First-principles data

- InGaZnO4 (amorphous, quench rate = 270 K/ps), O atom (neighbours Ga at 1.84 Å (which has 4 O), In at 2.15 Å (6 O), In at 2.18 Å (4 O); 3.61 Å from the defect) at an O vacancy holding one H (charge -1; as H on metal; the missing O was bonded to 2 In and 1 Ga; nearest metals In at 1.8 Å, Ga at 2.1 Å, In at 2.4 Å, In at 3.5 Å and Ga at 3.5 Å): HSE06 on r2SCAN geometries (remark: such values missed their lab check; a learned potential made the glass; it may ionize in a larger cell; metals trap two of the electrons, and in HSE06 such forms are almost never as stable as charge +1) oxygen-17 quadrupolar coupling C_Q 6.23 MHz, quadrupolar asymmetry parameter ηQ 0.30
- HNEt2 adsorbed on amorphous SiO2 with 4.1 OH per nm², coverage 0.69 per nm², intact: r2SCAN+rVV10 (remark: one small patch, and a learned potential made the glass; the surface is metastable, as it has a lower form; at best metastable, as a reacted form is lower in r2SCAN+rVV10) shortest H···N hydrogen-bond distance (surface O-H donor) 1.52 Å, largest Δd(C-N) on adsorption 0.023 Å, largest Δd(C-H) on adsorption -0.014 Å